dissociation of [WO2(C2H4NO2)(OH)2]⁻ into [WO3(C2H4NO2)(OH)]²⁻ and H⁺ in water, ligand, in any protonation state: glycinate by r2SCAN-D4/SMD//B3LYP-D4 with 12 explicit outer waters (remark: the same calculation in ωB97M-V/SMD missed its lab check; the method's mean absolute error on like measurements is 2.6 log units) → acidity constant pK_a at 25 °C 6.3
loss of H⁺ from the C3H11N2⁺ cation to give neutral C3H10N2 in water, ligand, in any protonation state: 1,3-diaminopropane by PBE0-D3(BJ)/SMD//B3LYP-D4 with 12 explicit outer waters (remark: the method's mean absolute error on like measurements is 1.6 log units) → acidity constant pK_a at 25 °C 8.9
acid dissociation equilibrium C2HF3O2 ⇌ H⁺ + C2F3O2⁻ in aqueous solution, ligand, in any protonation state: trifluoroacetate by r2SCAN-D4/SMD//B3LYP-D4 with 12 explicit outer waters (remark: the method's mean absolute error on like measurements is 2.0 log units; a species often fell apart among outer waters) → acidity constant pK_a at 25 °C -1.1
reaction [HfF2(OH)2(H2O)2](aq) ⇌ [HfF2(OH)3(H2O)]⁻(aq) + H⁺(aq) by DLPNO-CCSD(T)/CBS//B3LYP-D4 plus ωB97M-V/SMD solvation with no outer waters and a literature proton hydration energy (remark: the same calculation in ωB97M-V/SMD missed its lab check; the method's mean absolute error on like measurements is 4.4 log units) → acidity constant pK_a at 25 °C 8.5
dissociation of aqueous [Pd(NH3)3(H2O)]²⁺ into [Pd(NH3)3(OH)]⁺ and H⁺ by LC-ωPBE-D3(BJ)/SMD//B3LYP-D4 with no outer waters and a literature proton hydration energy (remark: the same calculation in ωB97M-V/SMD missed its lab check; the method's mean absolute error on like measurements is 4.1 log units) → acidity constant pK_a at 25 °C 7.5
reaction [WO2Cl(OH)(H2O)2](aq) ⇌ [WO2Cl(OH)2(H2O)]⁻(aq) + H⁺(aq) by DLPNO-CCSD(T)/CBS//B3LYP-D4 plus ωB97M-V/SMD solvation with no outer waters and a literature proton hydration energy (remark: the same calculation in ωB97M-V/SMD missed its lab check; the method's mean absolute error on like measurements is 4.4 log units) → acidity constant pK_a at 25 °C 1.7
dissociation of aqueous [Mn(C2H3N3)(H2O)5]²⁺ into [Mn(C2H2N3)(H2O)5]⁺ and H⁺, ligand, in any protonation state: 1,2,4-triazole by PBE0-D3(BJ)/SMD//B3LYP-D4 with 12 explicit outer waters (remark: the same calculation in ωB97M-V/SMD missed its lab check; the method's mean absolute error on like measurements is 2.2 log units) → acidity constant pK_a at 25 °C 7.6
reaction [FeF3(H2O)3](aq) ⇌ [FeF3(OH)(H2O)2]⁻(aq) + H⁺(aq) by ωB97M-V/C-PCM//B3LYP-D4 with no outer waters and a literature proton hydration energy (remark: the same calculation in ωB97M-V/SMD missed its lab check) → acidity constant pK_a at 25 °C 4.7
aqueous deprotonation reaction [Ag(H2O)4]⁺ → [Ag(OH)(H2O)] + H⁺ + 2 H2O by PBE0-D3(BJ)/SMD//B3LYP-D4 with 12 explicit outer waters (remark: the same calculation in ωB97M-V/SMD missed its lab check; the method's mean absolute error on like measurements is 2.2 log units) → acidity constant pK_a at 25 °C 9.7
the aqueous equilibrium [Ir(OH)3(H2O)3] ⇌ [Ir(OH)4(H2O)2]⁻ + H⁺ by ωB97M-V/SMD//B3LYP-D4 with 12 explicit outer waters plus a DLPNO-CCSD(T) correction found without them (remark: the same calculation in ωB97M-V/SMD missed its lab check; the method's mean absolute error on like measurements is 1.9 log units) → acidity constant pK_a at 25 °C 10.6
Ge(C4H4O6)(OH)2(H2O)(aq) + H2O = Ge(C4H4O6)(OH)3(H2O)⁻ + H⁺, ligand, in any protonation state: L-tartrate by r2SCAN-D4/SMD//B3LYP-D4 with no outer waters and a literature proton hydration energy (remark: the same calculation in ωB97M-V/SMD missed its lab check; the method's mean absolute error on like measurements is 4.0 log units) → acidity constant pK_a at 25 °C 1.2
dissociation of aqueous [Ir(OH)(H2O)5]²⁺ into [Ir(OH)2(H2O)4]⁺ and H⁺ by PBE0-D3(BJ)/SMD//B3LYP-D4 with 12 explicit outer waters (remark: the same calculation in ωB97M-V/SMD missed its lab check; the method's mean absolute error on like measurements is 2.2 log units) → acidity constant pK_a at 25 °C 2.0